{"formula": "reaction N(CH3)2* + O* → CH3NCH2* + OH* on the Ru(0001) surface", "xc": "optB88-vdW//rev-vdW-DF2", "remark": "not checked against measurements", "surface reaction energy ΔE, each adsorbate in its own cell [eV]": 0.40}
{"formula": "β-Si3N4(0001) without adsorbates", "case": "reaction Hf(NEtMe)4 → Hf(NEtMe)3* + NEtMe* (dissociative adsorption), 1.50 nm² surface cell", "xc": "HSE06-D3(BJ)//r2SCAN+rVV10", "remark": "not checked against measurements; other bonds change too", "reaction energy relative to the separated reactants [eV]": -6.48}
{"formula": "Ir(111) surface step HCHO(a) → HCO(a) + H(a) (1.9 MeCp/nm² preadsorbed)", "case": "surface cell area 1.61 nm²", "xc": "rev-vdW-DF2", "remark": "not checked against measurements", "surface reaction energy ΔE, each adsorbate in its own cell [eV]": -0.55}
{"formula": "SiH2Cl2* → SiHCl2* + H* on Si-precovered Ni/Si-terminated NiSi(111) (2.6 Si/nm²)", "case": "surface cell area 1.16 nm²", "xc": "RPBE//rev-vdW-DF2", "remark": "not checked against measurements", "surface reaction energy ΔE, each adsorbate in its own cell [eV]": -0.74}
{"formula": "the reaction AlF* + H* → Al* + HF* on Mo(321)", "xc": "r2SCAN+rVV10//rev-vdW-DF2", "remark": "this method puts whole depositions too far uphill", "surface reaction energy ΔE, each adsorbate in its own cell [eV]": 2.06}
{"formula": "non-crystalline SiO2 with 4.1 surface OH groups per square nanometer", "case": "reaction [C5H9O2]* + Hf(NMe2)4 → NMe2* + [C5H9O2]Hf(NMe2)3 (Hf(NMe2)4 = tetrakis(dimethylamido)hafnium) at a full inhibitor layer of pivalic acid (bound by tBuCOOH + OH* → C5H9O2* + H2O; 2.8 per nm²), less one molecule per cell,, 1.45 nm² supercell", "xc": "HSE06-D3(BJ)//r2SCAN+rVV10", "remark": "not checked against measurements; one patch of a glass that a learned potential made; the slab has a lower form", "ΔE_r for forming the adsorbed products from the non-interacting reactants [eV]": -1.44}
{"formula": "TaNBr2(a) → TaBr2(a) + N(a) step on an ε-TaN(10-11) slab terminated by N", "xc": "r2SCAN+rVV10//rev-vdW-DF2", "remark": "this method puts whole depositions too far uphill", "surface reaction energy ΔE, each adsorbate in its own cell [eV]": 1.30}
{"formula": "reaction N2* → 2 N* on Si/Ti-terminated C54-TiSi2(131) (axes a < b < c)", "xc": "optB88-vdW//rev-vdW-DF2", "remark": "not checked against measurements", "surface reaction energy ΔE, each adsorbate in its own cell [eV]": -2.52}
{"formula": "decomposition of surface-bound CH4 to surface-bound CH3 and H on Rh(111) with 4.0 coadsorbed CHC per nm²", "case": "surface cell area 1.01 nm²", "xc": "optB88-vdW//rev-vdW-DF2", "remark": "not checked against measurements; the surface itself rearranges; the layer rearranges into a lower form than its reference", "surface reaction energy ΔE, each adsorbate in its own cell [eV]": 0.24}
{"formula": "dissociation of adsorbed SiHF3 into adsorbed SiHF2 and F on the Co/Si-terminated CoSi(100) surface", "xc": "rev-vdW-DF2", "remark": "not checked against measurements", "surface reaction energy ΔE, each adsorbate in its own cell [eV]": 0.30}
{"formula": "p-OSG (SiCOH) with 2 CH3 per 3 Si (cell composition Si27C18O45H54)", "case": "reaction Si-CH3 + H2 → Si-H + CH4 of one molecule with one Si-CH3 bond, scissile bond of 1.83 Å chosen to give a low-energy product, attacked Si center bearing 3 O and 1 C, departing C bearing 3 H and 1 Si, angled 110°, 110° and 111° from that bond", "xc": "r2SCAN+rVV10", "remark": "this method missed its lab check on reaction energies; the glass is a bond-switching model", "E(reacted glass) + E(gas-phase by-product) − E(pristine glass) − E(gas-phase reactant) [eV]": -0.07}
{"formula": "W(110) with a terrace I coverage of 3.5 nm⁻²", "case": "etch step *WI + *I → WI2(g) (the W is an adatom, and takes I from the terrace), 1.13 nm² surface cell", "xc": "r2SCAN+rVV10", "remark": "not checked against measurements; another form of the site takes a further ligand with no barrier", "reaction energy excluding product desorption [eV]": 0.02, "E_rxn to the adsorbed product (lowest-energy configuration found) [eV]": -0.17}